When Ga on Ti's site next to a vacancy of O in rutile TiO2 (P42/mnm) (charge 0, spin 1/2, about C1 symmetry, nucleus: Ti with 6 O at 1.86 to 2.03 Å, 2.83 Å from the atom with the most spin) is calculated with r2SCAN on HSE06 geometries (remark: not checked against measurements; the defect's images may have set the spin's place), the ⁴⁷Ti QCC is 23.1 MHz.